Simulation summary

non-crystalline HfO2 on top of a single MoS2 monolayer, O atom (bonded to 1 H at 0.97 Å and 2 Hf at 2.10 to 2.17 Å; bonded to the added H; 1.1 Å into the amorphous HfO2 from the interface) at Cl on S's site with added H (charge +1; spin moment 1 μB; 0.6 Å into the monolayer MoS2 from the interface) in a stack
functional: HSE06 ΔSCF on HSE06+D3(BJ) geometries
remark: atoms' shifts narrowly missed their lab check; one small model of the interface; the mean of any spin-split line
core-level O 1s binding-energy shift (relative to the mean line inside the amorphous HfO2 without the defect): 1.64 eV

hydroxylated α-Al2O3(0001), with 15.3 bridging OH per nm², reaction O-H* + Ga(NMe2)3 → O-Ga(NMe2)2* + HNMe2 (first ligand exchange), lateral cell size 1.37 nm²
functional: RPBE//r²SCAN+rVV10
remark: r2SCAN+rVV10 missed its lab check on barriers; a lower path may exist; other bonds change too
reverse barrier (from the adsorbed products): 0.53 eV
overall barrier (largest rise from any state to a later one, desorption included): 1.19 eV

reaction of the F⁻ anion with Si(GeH3)(OH)2–GeH3 (model compound for SiGe) that cleaves the Si–Ge linkage in water, 2 extra explicit H2O, [etchant] = 1 M, associative pathway
functional: PBE0-D3(BJ)/SMD//B3LYP-D4
remark: this method missed its lab check; the change with temperature is unreliable; ωB97M-V's barriers for Ge and SiGe are far above those from measured etch rates
log10 of the Eyring rate per bond in s⁻¹ (80 °C, 1 mol/L of etchant): 7.5

amorphous ternary oxide containing indium and gallium in a mole ratio of 2 to 1, O atom (bonded to 2 In and 1 Ga; 3.19 Å from the defect) at interstitial H (charge -1; as a hydroxyl; nearest metals Ga at 2.4 Å, In at 2.5 Å, In at 2.6 Å, In at 2.6 Å and In at 2.9 Å)
functional: LAK on r²SCAN geometries
remark: such values missed their lab check; a learned potential made the glass; it may ionize in a larger cell; metals trap two of the electrons, and in HSE06 such forms are almost never as stable as charge +1
quadrupole coupling C_Q of ¹⁷O: 4.47 MHz